hybrid DFT (HSE06) predicts that Ge6AsTe6Br3 in R3m (carriers: electrons) has a least vertical distance from the electrons' band to the next, near its edge, in HSE06, up to 5 eV of 0.02 eV.